Computed values

RhSbO4 in Cmmm was studied in r2SCAN, where its atomic volume equals 11.1 A^3/atom.
SrMgGe2 in Pnma was studied in r2SCAN, where its atomic volume equals 24.0 A^3/atom.
monoclinic intermetallic La6Co3Ga in No. 11 was studied in r2SCAN, where its atomic volume equals 27.6 A^3/atom.
monoclinic K2MnPu2Se6 (potassium manganese plutonium selenide) in No. 12 was studied in r²SCAN+rVV10, where its atomic volume equals 29.8 A^3/atom.
Within r2SCAN, monoclinic Li2USnSe4 (lithium uranium tin selenide) in No. 10 is found to have an atomic volume of 24.4 A^3/atom.
Within r2SCAN, cubic intermetallic YRuRhSn in No. 216 is found to have an atomic volume of 17.8 A^3/atom.
Within r2SCAN, Sc8Ni2In in C2/m is found to have an atomic volume of 21.7 A^3/atom.
MnZn2Al in P4/mmm was studied in r2SCAN, where its atomic volume equals 13.8 A^3/atom.